Compound  Space group  System  Method  Remark  Result
ordered Al0.25Ga0.75Te0.25Se0.25S0.5  P1  -  PBEsol  -  theoretical VBM–CBM gap 1.30 eV
Cu2GeSe3  Cc  (010)-oriented surface, 11.8 Å film  LDA  doubtful: it includes the strain energy of another functional's geometry  specific surface energy 0.55 J m⁻²
vacancy-ordered double perovskite WRb2Cl6  -  neutral V_W center, 36-atom cell, from the pure elements  PBE  doubtful: it includes the strain energy of another functional's geometry  defect formation energy 2.86 eV
AlGaO3  R3c  (11-20)-oriented surface, 9.8 Å film  PBE  -  E_vac − E_CBM 4.88 eV
ordered In0.25Ga0.25Al0.5P0.25As0.75  Amm2  -  PBEsol  -  mean interatomic distance between indium and its 4 nearest neighbouring atoms 2.570 angstrom
MnMgGe  P4/nmm  (100)-oriented surface, 9.7 Å film  RPBE  doubtful: it includes the strain energy of another functional's geometry  specific surface energy 1.14 J m⁻²
ordered InP0.75As0.25  Cm  -  r2SCAN  -  effective mass of electrons 0.06 m_0
WZrN2  P-6  Bi_Zr center (3-fold site), 16.7% Bi  r2SCAN  -  density of states N(E) averaged over approximately EF ± 0.4 eV 0.190 states/eV per atom